Cd2Nb2O7 (cadmium pyroniobate) (space group C2/m, no. 12) by hybrid DFT (HSE06) -> density 5.080 g/cm³, mean distance to the nearest neighbour 1.919 Å, lattice constant a 6.760 Å, lattice constant b 9.459 Å, lattice constant c 5.447 Å, β of the conventional cell 101.2 °; vs observed: Cd2Nb2O7 (cubic, Fd-3m): density = 6.2 g/cm³
Cu2CdO3 (space group Pmmn, no. 59) by DFT-PBEsol -> density 6.775 g/cm³, mean distance to the nearest neighbour 1.936 Å, lattice constant a 3.970 Å, lattice constant b 9.796 Å, lattice constant c 3.623 Å, mean distance from the Cd site to its 8 nearest neighbours 2.554 Å